Computed values

| formula | space group | system | theory | remark | result |
|---|---|---|---|---|---|
| orthorhombic Co5As | Cmmm, No. 65 | - | PBEsol | without LO-TO splitting | highest-frequency Γ mode without LO–TO splitting 293 1/cm |
| tetragonal PdNiNb | I4mm, No. 107 | - | WC | - | DOS near E_F (about ±0.2 eV) 0.686 states/eV per atom; avg. Fermi velocity v_F 3.164 10⁵ m/s |
| monoclinic GaKSSe | C2/m, No. 12 | - | rVV10 | doubtful | orientationally averaged effective hole mass (harmonic average) 0.475 m0 |
| trigonal PdTe2 | P-3m1, No. 164 | uniaxial strain ∥ [11-20]: +2%, transverse dimensions constant | HSE06 | - | lowest optical phonon frequency at Γ (imaginary shown as negative) 63.11 1/cm |